Y-Sc-Ir-Zn compound YScIrZn [F-43m, No. 216]
functional: r2SCAN
per-atom electron population of the occupied Zn(3d) states: 9.9
barycentre of the filled part of the Zn 3d band referenced to the Fermi energy: -7.50 eV